First-principles data

Calculations on an orthorhombic MoHfO4(100) slab (space group No. 65) (10.0 Å thin film) with r2SCAN yield a N(E) within ~0.2 eV of EF of 0.328 states/eV per atom, a spin polarization around the Fermi energy of 99.96 % and a maximum local spin moment of 1.491 μB.

With HSE06, we obtain for monoclinic Tl4SSe (space group No. 12) a N(E) within ~0.2 eV of EF of 0.026 states/eV per atom.

With PBEsol, we obtain for a rhombohedral Cu2NiSr(11-20) slab (space group No. 160) (8.2 Å thin film) a N(E) within ~0.2 eV of EF of 0.469 states/eV per atom.

Calculations on an orthorhombic In6TiSc5(001) slab (space group No. 71) (13.3 Å thin film) with SOGGA yield a N(E) within ~0.2 eV of EF of 0.829 states/eV per atom, a spin polarization around the Fermi energy of 17.47 % and a maximum local spin moment of 0.953 μB.

With PBEsol, we obtain for a tetragonal Zr4ScN5(110) slab (space group No. 87) (20.3 Å thin film) a N(E) within ~0.2 eV of EF of 0.280 states/eV per atom.

Calculations on a tetragonal CuEuOSe(100) slab (space group No. 129) (7.8 Å thin film) with r2SCAN yield a N(E) within ~0.2 eV of EF of 0.728 states/eV per atom, a spin polarization around the Fermi energy of 78.14 % and a maximum local spin moment of 6.258 μB.

Calculations on the (001) surface of BaCuGa2 (space group Cmcm) (7.1 Å film) with PBEsol yield a N(E) within ~0.2 eV of EF of 0.759 states/eV per atom.

Calculations on a tetragonal Sn4Pd(101) slab (space group No. 125) (8.5 Å thin film) with HISS yield a N(E) within ~0.2 eV of EF of 0.278 states/eV per atom.

Calculations on CaMnFeGe2 (space group I-4m2) with r2SCAN+SOC yield a N(E) within ~0.2 eV of EF of 0.430 states/eV per atom, a maximum local spin moment of 2.850 μB and a maximum absolute site-resolved orbital moment m_orb of 0.049 μB.

With AM05, we obtain for a hexagonal SnRh2Y(10-10) slab (space group No. 194) (3.8 Å thin film) a N(E) within ~0.2 eV of EF of 0.799 states/eV per atom.

Calculations on the (11-20) surface of Y2PTe (space group P63/mmc) (4.1 Å film) with r2SCAN yield a N(E) within ~0.2 eV of EF of 0.515 states/eV per atom.

Calculations on tetragonal ZnNi2V (space group No. 123) with PBEsol yield a N(E) within ~0.2 eV of EF of 0.652 states/eV per atom, a mean magnitude of the group velocity on the Fermi surface of 3.852 10⁵ m/s, a GH of 86.55 GPa, a Young's modulus (Voigt–Reuss–Hill average) of 226.5 GPa, a C11 of 332.1 GPa and a C12 of 96.21 GPa.

With LDA, we obtain for a tetragonal SnZn2Mg3(110) slab (space group No. 123) (4.7 Å thin film) (remark: doubtful) a N(E) within ~0.2 eV of EF of 0.284 states/eV per atom.

With LDA, we obtain for a (010) thin film of AuAsTe (roughly 8 angstroms thick, using the ordered phase's crystallographic axes, outermost arsenic atoms replaced by antimony) a N(E) within ~0.2 eV of EF of 0.370 states/eV per atom.

Calculations on a monoclinic Pd8Fe2Cr(001) slab (space group No. 12) (11.6 Å thin film) with r2SCAN+rVV10 (remark: not the ground state) yield a N(E) within ~0.2 eV of EF of 0.798 states/eV per atom, a spin polarization around the Fermi energy of -6.46 % and a maximum local spin moment of 3.603 μB.

With HISS, we obtain for a trigonal Sr7Ba2(0001) slab (space group No. 164) (12.3 Å thin film) (remark: doubtful) a N(E) within ~0.2 eV of EF of 1.309 states/eV per atom.

With mBEEF, we obtain for a hexagonal Al3CuNb2(10-10) slab (space group No. 194) (8.8 Å thin film) a N(E) within ~0.2 eV of EF of 0.576 states/eV per atom.

With HSE06, we obtain for a tetragonal Ti6CN2(001) slab (space group No. 136) (4.6 Å thin film) a N(E) within ~0.2 eV of EF of 0.773 states/eV per atom.

Calculations on a cubic TiNaCs2Br6(110) slab (space group No. 225) (15.4 Å thin film) with r2SCAN (remark: doubtful: the run may have ended in a false, metastable or unconverged electronic or spin state) yield a N(E) within ~0.2 eV of EF of 0.352 states/eV per atom and a spin polarization around the Fermi energy of 100 %.

Calculations on a (110) thin film of IrMnCrSi (roughly 8 Å in thickness, outermost Cr sites occupied by Nb) with r2SCAN (remark: doubtful) yield a N(E) within ~0.2 eV of EF of 0.379 states/eV per atom, a spin polarization around the Fermi energy of 13.34 % and a maximum local spin moment of 3.529 μB.

Calculations on a trigonal AlAuNiZr(10-10) slab (space group No. 164) (7.4 Å thin film) with WC yield a N(E) within ~0.2 eV of EF of 0.713 states/eV per atom.

With WC, we obtain for the (11-20) surface of Ru2RhCoAl4 (space group R3m) (10.4 Å film) a N(E) within ~0.2 eV of EF of 0.688 states/eV per atom.

With r2SCAN, we obtain for a monoclinic CrCu2Na2Te4(010) slab (space group No. 12) (7.9 Å thin film) a N(E) within ~0.2 eV of EF of 0.204 states/eV per atom, a spin polarization around the Fermi energy of 92.62 % and a maximum local spin moment of 3.600 μB.

Calculations on the (100) surface of TlSe-type InGaSe2 (space group I4/mcm) (12.2 Å film) with LDA yield a N(E) within ~0.2 eV of EF of 0.157 states/eV per atom.

With PBEsol, we obtain for a monoclinic In3Ag7(110) slab (space group No. 12) (8.1 Å thin film) (remark: doubtful) a N(E) within ~0.2 eV of EF of 0.293 states/eV per atom.

With v2-sregTM, we obtain for the (11-20) surface of HfZrC (space group P3m1) (8.2 Å film) a N(E) within ~0.2 eV of EF of 0.890 states/eV per atom.

Calculations on a tetragonal InAg8(100) slab (space group No. 139) (8.7 Å thin film) with r2SCAN+D3(BJ)-ATM yield a N(E) within ~0.2 eV of EF of 0.306 states/eV per atom.

With PBEsol, we obtain for a tetragonal Ga3Zr5(101) slab (space group No. 140) (9.5 Å thin film) a N(E) within ~0.2 eV of EF of 1.182 states/eV per atom.

Calculations on MnNiP (space group P4/nmm) with LDA yield a N(E) within ~0.2 eV of EF of 0.899 states/eV per atom, a spin polarization around the Fermi energy of -0.04 % and a maximum local spin moment of 3.330 μB.

Calculations on the (11-20) surface of RuIr3 (space group R-3m) (6.7 Å film) with TM yield a N(E) within ~0.2 eV of EF of 1.449 states/eV per atom.

With PBEsol, we obtain for an orthorhombic InZnSr3(001) slab (space group No. 63) (5.6 Å thin film) a N(E) within ~0.2 eV of EF of 0.795 states/eV per atom.

Calculations on a tetragonal Au8Pd(110) slab (space group No. 139) (6.1 Å thin film) with r2SCAN (remark: doubtful) yield a N(E) within ~0.2 eV of EF of 0.320 states/eV per atom.